Calculated properties

Within r2SCAN, YBiWO6 (yttrium bismuth tungsten oxide) (space group C2) is found to have a formation enthalpy of -2.55 eV atom⁻¹.